When TiW$_{2}$Cr (space group #216) is calculated with r2SCAN meta-GGA, the atomic volume is 15.0 Å^3/atom. We ran r2SCAN meta-GGA on ZrGeF$_{6}$ (space group #225) and found that its atomic volume is 19.2 Å^3/atom. We ran r2SCAN meta-GGA on TaNiRhCu (space group #119) and found that its atomic volume is 13.2 Å^3/atom. When Y2Ni2Se (space group R-3m) is calculated with r2SCAN meta-GGA, the atomic volume is 20.3 Å^3/atom.